DFT results

| Formula | Space group | Theory | Shear modulus μ [GPa] | Elastic modulus (E) [GPa] |
|---|---|---|---|---|
| GdNiAl2 | Cmcm | DFT-r2SCAN | 53 | 134 |